According to GGA-PBE, Ca₂ZnBN₃ (#139) (remark: doubtful: the cell and its end members may not have kept one structure) has an E_mix (ref. Ca₃BN₃ and Zn₃BN₃, both P4/mmm) of 17.00 meV atom⁻¹.